Computed values

formula & symmetry & case & theory & remark & result \\
\hline
BiSrO$_{2}$Br & P2$_{1}$/m, No. 11 & (010) facet, 10.6 Å thick film & HSEsol & - & ionization potential (IP) 6.0 eV \\
ordered Sc$_{4}$Al$_{0.5}$In$_{0.5}$SeS$_{2}$ & C2/m, No. 12 & - & DFT (PBEsol) & - & atomic volume 19 Å³/atom \\
AlGa$_{3}$In$_{2}$Sb$_{6}$ & Pm, No. 6 & neutral Ga monovacancy (site 2 of 3), pure-element reservoirs, 24-atom supercell & r2SCAN meta-GGA & doubtful & formation enthalpy 2.5 eV \\
CaPtAl & Pbcm & neutral Pt-on-Ca antisite, 24-atom cell, from the pure elements & HSE06 hybrid DFT & doubtful: it includes the strain energy of another functional's geometry & formation enthalpy 0.9 eV \\
ordered Hf$_{0.5}$Ti$_{1.5}$CN & R-3m, No. 166 & neutral antisite Hf on the Ti sublattice (next to 3 C and 3 N), 32 atoms per supercell & PBEsol+DMFT & - & largest long-lived d-shell local moment in the paramagnetic state 0.129 μ_B; instantaneous d-shell moment (maximum over sites) 1.472 μ_B \\
CsRb2MgBr5 & Immm & - & EV93 & doubtful & orientationally averaged effective hole mass (harmonic average) 2.640 mₑ \\
ordered In$_{0.25}$Ga$_{0.125}$Al$_{0.625}$N & Cm, No. 8 & - & HSE06 hybrid DFT & - & calculated largest eigenvalue gap in the neighborhood of the Fermi level 3.123 eV; calculated gap between the highest occupied and lowest unoccupied levels 3.123 eV \\
Ga7AlSe7S & P3m1 & - & PBEsol+D3(BJ) & - & calculated largest eigenvalue gap in the neighborhood of the Fermi level 0.963 eV; calculated gap between the highest occupied and lowest unoccupied levels 0.963 eV \\
CrCu$_{2}$Cs$_{2}$Te$_{4}$ & C2/m, No. 12 & - & r2SCAN meta-GGA & - & enthalpy of formation -0.6 eV atom⁻¹ \\
FeMn$_{2}$GeN & I4/mcm, No. 140 & Si dopant on a Ge site, substitution level 1/8 & HSE06 hybrid DFT & - & largest atomic spin magnetic moment 2.808 μ_B \\
Co2ZrGe2 & I4/mmm & - & MACE-MPA-0 (machine-learned potential) & - & enthalpy of formation -0.5 eV atom⁻¹ \\
AuPd$_{2}$RhBa$_{6}$ & R3, No. 146 & Zn dopant on a Rh site, substitution level 1/4 & r2SCAN meta-GGA & - & energy of substitution 0.4 eV \\
cubic tin(IV) oxide & Pa-3, No. 205 & Mo dopant on a Sn site, 25% Mo-doped & r2SCAN meta-GGA & doubtful & largest atomic spin magnetic moment 1.309 μ_B \\
scheelite-type BaWO4 & I41/a & Cu substituting for W, 25% Cu & PBEsol+SOC & - & net spin magnetisation per cell 4.983 μ_B; largest atomic spin magnetic moment 1.070 μ_B; maximum absolute m$_{orb}$ over all atomic sites 0.052 μ_B \\
silver gallate & Pna2$_{1}$, No. 33 & (010) facet, 7.1 Å thick film & r²SCAN+rVV10+SOC & - & ionization potential (IP) 6.0 eV \\
Ga$_{5}$P$_{3}$Se$_{3}$ & Pm, No. 6 & - & r2SCAN meta-GGA & - & lattice parameter a 3.858 Å; b-axis lattice constant 11.58 Å; cell length c 5.511 Å \\